Computed values

An In atom (bonded to 5 O; 3.43 Å from the defect) at an O vacancy holding one H (charge -1; as H on metal; the missing O was bonded to 3 In; nearest metals In at 1.8 Å, In at 2.1 Å, In at 2.4 Å, In at 3.4 Å and In at 3.6 Å) in amorphous indium zinc oxide with an atomic In:Zn ratio of 5:1 was studied in r2SCAN (remark: not checked against measurements; a learned potential made the glass; it may ionize in a larger cell; metals trap two of the electrons, and in HSE06 such forms are almost never as stable as charge +1; without the cell's charged background, about 0.2 eV higher per unit of positive charge; with the core hole its sign may differ), where its initial-state In 1s binding-energy shift (relative to its element's mean in the defect-free film) equals -0.38 eV and its initial-state In 1s binding-energy shift (relative to the same atom without the defect) equals -0.02 eV.
Cd-doped Si3Ge (P-4m2, 2.08% of Si sites substituted, 7.5×10²⁰ cm⁻³) (ordered alloy, periodic neutral dopants, 2Si+2Ge neighbor site, undoped r2SCAN lattice parameters, site sym. mm2, w/o SOC) was studied in LAK on r2SCAN geometries (remark: not checked against measurements; another form is close in energy, and other methods may prefer it; its carriers are neither clearly free nor bound), where its magnetic moment per dopant equals 1.74 μB, its magnetic moment on Cd equals 0.15 μB and its magnetic moment on Cd's neighbors equals 0.43 μB.
Within harmonic transition-state theory on rev-vdW-DF2, the reaction Cu(dmap)* → Cu(CH3N(CH3)CH2C(CH3)O)* + H* on Al/Cu-terminated θ-CuAl2(101) (dmap: 1-dimethylamino-2-propoxide) (remark: this method missed its lab check on barriers; the barrier may be too low, as DFT didn't follow the whole path) is found to have a log10 of the forward rate constant in s⁻¹ (200 °C) of -2.7, a log10 of the forward rate constant in s⁻¹ (300 °C) of 0.2, a log10 of the forward rate constant in s⁻¹ (400 °C) of 2.3 and a log10 of the backward rate constant in s⁻¹ (300 °C, per site at unit coverages) of 6.1.
Hydrogen at an interstitial site (H(i)) in gallium aluminum phosphide Ga3AlP4 (P-43m, #215) (alloy with an ordered atomic arrangement) was studied in HSE06, where its distance from the H atom to its nearest neighbour, P (charge +1) equals 1.43 Å and its distance from the H atom to its nearest neighbour, Al (charge -1) equals 1.74 Å.
Within HISS, the vacancy-cadmium pair (VGa–CdGa) in hexagonal GaN (net magnetization 0 μB (q = 0), 1 μB (q = -1), metastable geometry for q = -1) (remark: the same atoms are lower as another defect; this method missed its lab check) is found to have a transition level above valence band (0/-1) of 2.24 eV and a transition level below conduction band (0/-1) of 1.82 eV.
The band of the wag of CH2 bonded to C and N (mixed with the twist of CH2 bonded to C and N; 2 modes per cell) at the reacting site after the step O-SiMe3* + SiH2(NEt2)2 → O-SiH2(NEt2)* + SiMe3(NEt2) (earlier: SiMe3(NMe2) binds at O-H and loses NMe2 as HNMe2) on α-cristobalite SiO2(101) surface with 4.9 single silanol groups per nm² (in-plane cell area of 1.6 nm²) was studied in PBEsol (remark: not checked against measurements; the product may have lower forms), where its infrared intensity (per cell, field normal to the surface) equals 5.0 km/mol.
The reaction AlCl3 → AlCl2* + Cl* (dissociative adsorption) on bare HfO2(-111) (monoclinic) (in-plane supercell area of 1.31 nm²) was studied in r2SCAN+rVV10 (remark: the saddle covers only a later part of the step), where its zero-point correction to the activation barrier (from the adsorbed state) equals 0.00 eV and its zero-point correction to the transition-state energy (relative to the separated reactants) equals 0.04 eV.
Within PBEsol ΔSCF on r2SCAN geometries, a Mo atom (bonded to 1 N at 2.14 Å, 8 Mo at 2.58 to 3.19 Å and 1 Si at 2.58 Å; bonded to the added N; in the electrode's outer plane) at N on O's site (1.5 Å outside the electrode's outer plane) in a stack of amorphous SiO2 layer between (110)-oriented molybdenum electrodes with an additional 1.8 oxygen atoms per square nanometre (remark: atoms' shifts narrowly missed their lab check; one small model of the interface; the stack has a lower, rebuilt form) is found to have a core-level Mo 3d5/2 binding energy (from the Fermi level, calibrated to one measured line) of 227.91 eV, a core-level Mo 3d binding-energy shift (relative to the mean line inside the electrode without the defect) of -0.21 eV, an initial-state part of the Mo 3d shift (relative to the mean line inside the electrode without the defect) of -0.19 eV and a final-state (screening) part of the Mo 3d shift (relative to the mean line inside the electrode without the defect) of -0.02 eV.
Within DD-r2SCAN, interstitial O in cubic Y2O3 (Ia-3) (net spin 0 μB at charge 0 and 1 μB at charge -1, in a metastable form at charge 0) (remark: one charge is never the lowest (negative U)) is found to have a mass-weighted displacement ΔQ between the charge states (0/-1) of 5.74 amu^½ Å and a largest displacement of an atom between the charge states (0/-1) of 1.15 Å.
A surface O atom (bonded to 3 Mo, and to Ti of the adsorbate; 0.1 Å above the adsorbate-free surface's top heavy atom; one of 2 alike) beside intact adsorbed Ti(NMe2)4 on Mo(110) surface with a 1/2 ML (2×1) oxygen overlayer in threefold sites (surface coverage 0.89 nm⁻²) was studied in RPBE ΔSCF on r2SCAN+rVV10 geometries (remark: its lab check passed, but had no case like this; at best metastable, as a reacted form is lower), where its core-level O 1s binding energy (from the Fermi level, calibrated to one measured line) equals 530.40 eV.
Within rev-vdW-DF2, the reaction Si2H6* → 2 SiH3* on Si-terminated tetragonal MoSi2(112) precovered with 6.5 Br per nm² (1.24 nm² cell) (remark: this method missed its lab check on clean surfaces' barriers; the layer has a lower arrangement that the search missed; the surface itself rearranges; DFT didn't follow the whole path) is found to have an energy of the transition state relative to the gas-phase reactant of 1.37 eV and an energy of the transition state less that on the clean surface, both relative to the gas of 1.19 eV.
Within LC-ωPBE-D3(BJ)/SMD//B3LYP-D4 with no outer waters, the reaction [Bi(C2H8NO)(OH)(H2O)5]³⁺ + C2H7NO ⇌ [Bi(C2H6NO)(C2H8NO)(H2O)4]³⁺ + 2 H2O in aqueous solution (ligand, in any protonation state: ethanolamine) (remark: the same calculation in ωB97M-V/SMD missed its lab check; the method's mean absolute error on like measurements is 10.4 log units) is found to have a log10 of the binding constant at 25 °C of 10.4.
Within r2SCAN, Al on Ru's site in RuSi (Pm-3m) is found to have a Bader charge of Al of 2.17 e, a magnetic moment of Al of 0 μB, a relaxation volume of 3.6 Å³, a shortest Al-Si distance of 2.59 Å and a shortest Al-Ru distance of 2.86 Å.
The reaction Si-O + H2S → Si-SH + H-O of one molecule with one Si-O bond in borophosphosilicate glass (BPSG) with 3 B and 2 P atoms per 14 Si atoms (Si28B6P4O75 cell) (one bond chosen as representative, 1.62 Å long, coordination 4 O at the attacked Si and 2 Si at the leaving O, angle at that O 143°) was studied in PBE0-D3(BJ) on r2SCAN+rVV10 geometries (remark: barely checked against measurements; the glass is a bond-switching model; probably about 0.2 eV too low, to judge by coupled cluster on molecules), where its transition-state energy (relative to the free gas and the empty glass) equals 2.03 eV and its activation barrier (from the molecule's lowest state beside the bond) equals 1.65 eV.
Rh(CH2CHCH2)(CO)2* → Rh(CH2CHCH2)(CO)* + CO* on CH2CHCH2-precovered (2.0 nm⁻²) Al/Rh-terminated RhAl(110) (in-plane cell area 1.01 nm²) was studied in rev-vdW-DF2 (remark: this method missed its lab check on clean surfaces' barriers), where its activation barrier from the adsorbed reactant equals 0.33 eV, its energy of the transition state relative to the gas-phase reactant equals -2.49 eV and its energy of the transition state less that on the clean surface, both relative to the gas equals 0.18 eV.
Within r2SCAN ΔSCF on r2SCAN+rVV10 geometries, a surface O atom (bonded to 2 Ti, and to Zr of the adsorbate; 1.2 Å below the adsorbate-free surface's top heavy atom; one of 2 alike) beside intact adsorbed ZrCl4 on hydroxylated anatase TiO2(001) surface (4.7 terminal OH/nm²) (surface coverage 0.78 nm⁻²) (remark: its lab check passed, but had no case like this; the real surface's full reconstruction is left out) is found to have a core-level O 1s binding energy (from the vacuum level of the adsorbate-free surface, calibrated to one measured line) of 535.46 eV, a core-level O 1s binding-energy shift (relative to the substrate's own line) of -0.19 eV, an initial-state part of the O 1s shift (relative to the substrate's own line) of -0.31 eV and a final-state (screening) part of the O 1s shift (relative to the substrate's own line) of 0.12 eV.
Within PBE0-D3(BJ)/SMD//B3LYP-D4, the breaking of the Al-As bond in a cluster model of AlAs, AlCl2(H2O)-AsH2, on reaction with OH⁻ in the aqueous phase (1 M etchant, +3 explicit H2O, hydrolytic cleavage) (remark: this method missed its lab check; includes the metal's uptake of water; the metal may hold too few waters) is found to have a Gibbs energy of the reactant complex relative to the separated reactants (25 °C) of -77.2 kJ/mol, a Gibbs energy of the first transition state relative to the separated reactants (Al-As breaks, 25 °C) of -34.1 kJ/mol, a Gibbs energy of the intermediate relative to the separated reactants (with the bond broken and no new group other than water on the metal, 25 °C) of -64.1 kJ/mol and a Gibbs energy of the product complex relative to the separated reactants (25 °C) of -136.5 kJ/mol.
Within r2SCAN+rVV10, a 2-atom Nb cluster on TiN(111) capped by 1 ML NH occupying the N sites of the following layer (lowest-energy structure lying parallel to the surface) (remark: an idealized termination) is found to have a shortest Nb-Nb distance within the cluster of 2.72 Å, a shortest distance to a surface N atom of 1.99 Å, a net Bader charge on the cluster of 2.11 e, a net Hirshfeld spin moment on the cluster of 1.0 μB and an adhesion energy against the free cluster frozen in this shape (positive if bound) of 7.35 eV.
the elementary step N(CH3)3* → CH3N(CH2)CH3* + H* on D0₂₃-type ZrAl3(110) with Al termination was studied in harmonic transition-state theory on r2SCAN+rVV10//rev-vdW-DF2 (remark: the same calculation in rev-vdW-DF2 missed its lab check on barriers), where its log10 of the forward rate constant in s⁻¹ (200 °C) equals -1.9, its log10 of the forward rate constant in s⁻¹ (300 °C) equals 0.6, its log10 of the forward rate constant in s⁻¹ (400 °C) equals 2.4, its log10 of the backward rate constant in s⁻¹ (300 °C, per site at unit coverages) equals -1.7 and its log10 of the reaction probability per collision from the gas (300 °C) equals -5.7.
Silver at an interstitial site (Ag(i)) in Y3Al5O12 garnet was studied in r2SCAN with HSE06 band edges (remark: a lower state may be missing; a further charge may be stable), where its highest stable charge equals 3 e.
Within r2SCAN, α-Ga2O3 (R-3c) with Mo on 3.12% of the Ga sites (1.3×10²¹ cm⁻³) (periodic array of neutral dopants, at the undoped r2SCAN lattice, no spin-orbit coupling) (remark: not checked against measurements; one dopant per cell can't show mixed charge states) is found to have a number of free carriers per dopant in the host's bands of 0.00.
Within transition-state theory on r2SCAN+rVV10, one Ag adatom at the triangular-microfaceted B step of the Zn(0001) surface (remark: this method missed its lab check on barriers; only a scale, as the barrier is under 3 kT) is found to have a rate per path of hopping on the terrace (25 °C) of 8.2e+11 s⁻¹, a rate per path of hopping on the terrace (100 °C) of 8.9e+11 s⁻¹, a rate per path of hopping on the terrace (250 °C) of 9.8e+11 s⁻¹ and a rate per path of hopping on the terrace (400 °C) of 1e+12 s⁻¹.
Within r2SCAN+rVV10 on rescaled r2SCAN geometries, sulfur at an interstitial site (S(i)) in molybdenum carbide Mo2C (Pbcn, #60) (another low-lying site, S displaces C and occupies its site, adjacent to 6 Mo (host C off the lattice sites), 0.06 Å from the nearest ideal C site) (remark: not checked against measurements; the lowest interstitial has a host atom off its site, which may take a high barrier to reach) is found to have a relative energy (above r2SCAN's most stable site, which has S next to 6 Mo, host C displaced off the lattice sites; without zero-point energy) of 0.07 eV.
Within rev-vdW-DF2, an ordered monolayer of the phosphonic acid C6H6F9O3P (R-PO(OH)2 → RPO3H* + ½ H2, R = 1H,1H,2H,2H-perfluorohexyl) on pristine Ag(111) (2.32 molecules per square nanometre, with 1 in the computational cell) (remark: this kind of calculation missed its lab check; such tilts were far too large) is found to have a tilt of the tails from the surface normal of 64 degrees.